Simulation summary

MoMnIrGe (space group F-43m), +1% uniaxial strain along [001]
functional: r²SCAN
remark: doubtful
electronic DOS in a window of about ±0.2 eV centered on the Fermi energy: 0.316 states/eV per atom
⟨v_F⟩: 3.169 10⁵ m/s
spin polarization near E_F: 80.36 %
maximum atom-resolved spin moment: 3.277 μ_B
orbital contribution to the magnetic moment of the most magnetic element: 0.048 μ_B
energy relative to the unstrained structure: 0.905 meV atom⁻¹

HfTe2 (space group P6_3mc), biaxially strained by -0.8% in the (0001) plane
functional: r2SCAN+D3(BJ)
lattice parameter a: 3.938 Å
cell length c: 13.79 Å
density: 7.777 g/cm^3
average distance from each atom to its closest neighbor: 2.872 Å
minimum first-shell coordination distance d_min of Hf: 2.870 Å
maximum distance from Hf to its first-shell neighbors: 2.875 Å